gas-phase dissociative electron attachment e⁻ + InH2Me → InHMe + H⁻ by ωB97M-V//ωB97X-D3(BJ) (remark: not checked against measurements) → 0 K thermochemical limit for the reaction 2.29 eV